Computed values

Formula  Symmetry  Case  experiment  Theory  Result
Fe4IrRhSi2  P-4m2  -  -  vdW-DF2  density of states within about 0.2 eV of the Fermi level 0.434 states/eV per atom; spin polarisation near the Fermi level 3.17 %; largest spin moment on one atom 2.746 μB
Mo2ZrTiSi4  Pm  -  -  r2SCAN  density of states within about 0.2 eV of the Fermi level 0.659 states/eV per atom
YNi4Ga2Al  R-3m  -  -  PBEsol+SOC  density of states within about 0.2 eV of the Fermi level 0.492 states/eV per atom
ScMn2Al4  I4/mmm  -  -  r2SCAN+rVV10  density of states within about 0.2 eV of the Fermi level 0.469 states/eV per atom; spin polarisation near the Fermi level -29.14 %; largest spin moment on one atom 2.958 μB
GeSi7C2  Imm2  external pressure of 6 GPa  -  mBEEF  density of states within about 0.2 eV of the Fermi level 0.214 states/eV per atom
AgPtAu6  I4/mmm  -  -  PBEsol  density of states within about 0.2 eV of the Fermi level 0.330 states/eV per atom; shear modulus (Hill average) 30.58 GPa; Young's modulus (Hill average) 86.80 GPa; elastic constant C11 206.4 GPa; elastic constant C12 156.1 GPa; elastic constant C13 172.5 GPa
Pd2AuSn  P4/mmm  -  -  r2SCAN  density of states within about 0.2 eV of the Fermi level 0.621 states/eV per atom
InB4NP4  R3m  fixed GaB4NP4 cell  -  SCAN+rVV10  density of states within about 0.2 eV of the Fermi level 0.220 states/eV per atom
Pt2Li  Fd-3m  -  -  r2SCAN  density of states within about 0.2 eV of the Fermi level 0.364 states/eV per atom
HfZrTiRuN4  P2/m  +4.5% biaxial strain in the (001) plane, other dimensions held  -  r2SCAN  density of states within about 0.2 eV of the Fermi level 0.791 states/eV per atom; energy relative to the unstrained cell 74.32 meV/atom; mean in-plane stress, positive in tension 22.49 GPa
Ta2RuC  P63/mmc  at 15 GPa  -  rMS-RPBEl  density of states within about 0.2 eV of the Fermi level 0.520 states/eV per atom
SnCd2S2Se  I4mm  (110) biaxial strain, ε = -0.75%  -  PBEsol  density of states within about 0.2 eV of the Fermi level 0.166 states/eV per atom; energy relative to the unstrained cell 1.275 meV/atom; mean in-plane stress, positive in tension -1.129 GPa
bcc Nb  -  -  Young's modulus 103 GPa (wire), C11 245 GPa (single crystal, 298 K), C12 133 GPa (bcc), C44 28.73 GPa (bcc, single crystal, 300 K, adiabatic)  HSE06  density of states within about 0.2 eV of the Fermi level 1.257 states/eV per atom; mean Fermi velocity 6.683 10⁵ m/s; Young's modulus (Hill average) 64.04 GPa; elastic constant C11 258.2 GPa; elastic constant C12 147.6 GPa; elastic constant C44 10.74 GPa
Hf3TiBi2As2  P3m1  -  -  optB88-vdW  density of states within about 0.2 eV of the Fermi level 0.328 states/eV per atom
LaNiO2  P4/mmm  -  -  LAK  density of states within about 0.2 eV of the Fermi level 0.117 states/eV per atom; spin polarisation near the Fermi level 56.35 %; largest spin moment on one atom 1.029 μB
sudburyite (PdSb)  P63/mmc  -  -  LAK  density of states within about 0.2 eV of the Fermi level 0.460 states/eV per atom; mean Fermi velocity 7.946 10⁵ m/s